With PBE+D3(BJ), we obtain for a sheet of ordered W0.5Mo0.5Se2 (space group Pmma) (number of layers: 3) an ionization energy of 4.91 eV.
Calculations on a neutral Mg-on-In antisite defect (MgIn) in MgIn2 (space group C2/m) (27-atom supercell) with PBEsol yield a mean outward shift of the defect site's first shell of neighbours of -0.016 Å and a largest shift of a host atom of 0.165 Å.
Calculations on a neutral O self-interstitial (O(i)) in cubic WO3 (32-atom supercell) with HSE06 (remark: doubtful) yield a theoretical widest gap near the Fermi level of 1.042 eV. Experiment gives undoped WO3 (phase not stated) a band gap of 2.6 eV (direct).
With HSE06@PBE, we obtain for the (100) surface of InGaP2 (space group Pmn21) (6.0 Å film) an electron affinity of 4.55 eV.